Computed values

[r2SCAN] Gd₅In₃O(102) surface (I4/mcm), Gd termination above In: tensile surface stress τ averaged over in-plane directions = 0.4 N/m
[r²SCAN+rVV10] LaYTe₃(021) surface (Cmcm), a half layer of Y termination above Te: tensile surface stress τ averaged over in-plane directions = -0.1 N/m
[r²SCAN+rVV10] Y3As2Te (P-3m1), (0001) surface, ending in half a plane of Te over Y: tensile surface stress τ averaged over in-plane directions = 0.3 N/m
[r2SCAN] TiRu₇O₁₆(100) surface (Immm), 4 O termination above TiRu₇O₈: tensile surface stress τ averaged over in-plane directions = 1.4 N/m
[r²SCAN+rVV10] C10H18Cu2N4O10 (P-1), (01-1) surface, ending in H over H, half a plane of H and N: tensile surface stress τ averaged over in-plane directions = -0.1 N/m
[r2SCAN] Zr₄Co₂In₄Sn(101̄) surface (P2/m), In termination above In: tensile surface stress τ averaged over in-plane directions = 1.4 N/m
[r2SCAN] TbNiGe₃(131) surface (Cmmm), NiGe₃ termination above 2 Tb: tensile surface stress τ averaged over in-plane directions = 0.0 N/m
[r2SCAN] Pd3B (P6322), (0001) surface, ending in half a plane of B over 3 Pd: tensile surface stress τ averaged over in-plane directions = 1.0 N/m